Simulation summary

* tetragonal PbTiO3 (P4mm): rVV10 (remark: doubtful: it includes the strain energy of another functional's geometry) energy relative to the I4/m structure -23.93 meV/atom
* SnGeSi4 (Cm), +2.4% uniaxial strain along [100]: r2SCAN volume 25 Å³/atom
* trigonal SnSi5C3Ge3 (#156): PBE lattice constant a 3.591 Å, lattice constant c 18.08 Å, density 4.220 g/cm³, mean distance to the nearest neighbour 2.087 Å
* tetragonal HgMg2SeTe2 (#119), +3.6% biaxial strain in (001), no Poisson relaxation: HSE06@PBE calculated smallest direct gap 1.410 eV